Simulation summary

1. loss of neutral SH from Ge(SH)4⁻ to form Ge(SH)3⁻ in the gas phase: ωB97M-V//ωB97X-D3(BJ) (remark: not checked against measurements) dissociation energy D_0 1.24 eV